| compound | space group | method | result |
|---|---|---|---|
| Rh3CoCu6Al2 | Cm | SevenNet-0 (machine-learned potential) | formation energy -0.21 eV per atom |
| Sc3InGa2Al4N10 | C2 | DD-RSH-CAM | calculated minimum vertical band gap 4.255 eV |